[r²SCAN+rVV10] polar orthorhombic (Pca21) HfO2 with Sc on 6.25% of the cation sites, compensating vacancies on 1.56% of the O sites and uncompensated vacancies on 3.12% of the O sites, stress-free, one quasi-random Hf30Sc2O61 cell, single domain, axis 1 the long one and 3 along the polarization as counted from fluorite (remark: not checked against measurements): d33 piezoelectric coefficient = -2.8 pm/V, d31 piezoelectric coefficient = -2.0 pm/V, d32 piezoelectric coefficient = -1.7 pm/V, d15 piezoelectric coefficient = -2.3 pm/V, d24 piezoelectric coefficient = 6.5 pm/V, d33,f of a substrate-clamped film along the c axis = -3.95 pm/V
[hybrid DFT (HSE06)] zinc-blende CdS, C replacing Cd (C_Cd): no-phonon line energy for hole trapping by the defect in charge state +1 = 1.13 eV, reorganization energy for hole capture by the q = +1 defect = 0.63 eV, mean energy of the phonons coupled to hole capture by a centre of charge +1 = 36 meV, classical barrier ΔE_b for non-radiative hole capture in the +1 charge state = 0.10 eV, PL peak position for radiative hole capture by the +1 charge state = 0.50 eV, PL band width W(300 K) for hole capture by the +1 state = 0.46 eV
[harmonic transition-state theory on RPBE//rev-vdW-DF2] the reaction SiC* → C* + Si* on Al/Co-terminated CoAl(110): log10(k_1/s⁻¹), forward step, T = 200 °C = 8.6, log10(k_1/s⁻¹), forward step, T = 300 °C = 9.3, log10(k_1/s⁻¹), forward step, T = 400 °C = 9.9, log10 of the reverse reaction rate per site in s⁻¹ at unit coverages and 300 °C = 5.2
[hybrid DFT (HSE06)] monoclinic HfO2 (P21/c), interstitial N next to interstitial N, charge +1, spin 1/2, about C1 symmetry, nucleus: Hf with 7 O at 2.05 to 2.36 Å and 1 N at 2.31 Å, 3.35 Å from the atom with the most spin (remark: this charge is never the stable one; the isotropic part lacks core polarization): smallest-magnitude principal value of the ¹⁷⁷Hf hyperfine tensor = 10.6 MHz, ¹⁷⁷Hf A-tensor eigenvalue of intermediate magnitude = 10.7 MHz, ¹⁷⁷Hf principal hyperfine coupling constant (largest in magnitude) = 14.4 MHz
[LAK on r²SCAN geometries] amorphous gallium zinc oxide with an atomic Ga:Zn ratio of 1:1, O atom (bonded to 1 Ga and 2 Zn; 3.30 Å from the defect) at an O vacancy (charge 0; the missing O was bonded to 2 Ga and 1 Zn; nearest metals Zn at 1.6 Å, Ga at 1.6 Å, Ga at 2.7 Å, Zn at 3.7 Å and Ga at 3.7 Å) (remark: such values missed their lab check; a learned potential made the glass): ¹⁷O quadrupolar coupling constant C_Q = 2.66 MHz
[r²SCAN+rVV10] O-precovered Mo(110) (0.5 ML, 3-fold hollows, 2×1 overlayer), reaction WF6 → WF5* + F* (dissociative adsorption), 1.12 nm² cell (remark: not checked against measurements): adsorption energy before reaction, E(adsorbed) − E(separated) = -0.87 eV, energy change from the separated reactants to the product, at the best site located = -1.58 eV
[HSE06 on r²SCAN geometries] amorphous InGaZnO_x (In/Ga/Zn molar ratio 10/1/1), hydroxyl's O at an O vacancy holding two H (charge +2) (remark: such values missed their lab check; a learned potential made the glass): 4-site mean of the magnitude of C_Q = eQV_zz/h for O-17 = 5.19 MHz, minimum magnitude of the ¹⁷O quadrupolar coupling constant C_Q over 4 sites = 2.42 MHz, ¹⁷O NMR quadrupolar coupling magnitude abs(C_Q), highest of 4 sites = 6.87 MHz, site-to-site variation in the absolute ¹⁷O quadrupole coupling constant C_Q (1σ, 4 sites) = 2.00 MHz
[DD-PBE0 on HSE06 geometries] diamond cubic Si (Fd-3m), C on Si's site next to Pt on Si's site, charge -1, spin 1/2, about Cs symmetry, nucleus: Si with 1 Pt at 2.34 Å and 3 Si at 2.36 to 2.41 Å, 2.34 Å from the atom with the most spin, mean of 2 alike (remark: rough, as it's sensitive to the k-mesh; the isotropic part lacks core polarization): isotropic part of the ²⁹Si hyperfine tensor = -20.7 MHz, anisotropic HF interaction constant b for ²⁹Si (defined by A∥ = a + 2b) = -3.73 MHz
[ωB97M-V//ωB97X-D3(BJ)] gas-phase negative ion formation via e⁻ + GeO(OH)2 → Ge(OH)2⁻ + O (remark: not checked against measurements): thermodynamic threshold energy at 0 K = 3.29 eV
[ωB97M-V//ωB97X-D3(BJ)] gas-phase dissociative electron attachment e⁻ + Si(OMe)3(OtBu) → Si(OMe)2(OtBu) + OCH3⁻ (remark: not checked against measurements): thermodynamic threshold energy at 0 K = 3.92 eV
[r²SCAN + spin-orbit coupling] InTaS2 (P6_3/mmc, no. 194), r2SCAN structure (remark: without dispersion, so weakly bound layers or chains may lie too far apart): specific Sharvin conductance, (0001) plane = 0.161 ×10¹⁵ S/m², specific Sharvin conductance, (10-10) plane = 0.377 ×10¹⁵ S/m², specific Sharvin conductance, (11-20) plane = 0.372 ×10¹⁵ S/m², specific Sharvin conductance, (10-11) plane = 0.380 ×10¹⁵ S/m²
[RPBE on r²SCAN geometries] TiTaN2 (I4_1/amd, no. 141), W_i migration, an ordered alloy (remark: not checked against measurements): energy barrier for migration parallel to [100] = 1.28 eV, E_m (3D) = 1.50 eV, transition-state solution energy of W, highest saddle, vs. elemental bulk W = 10.27 eV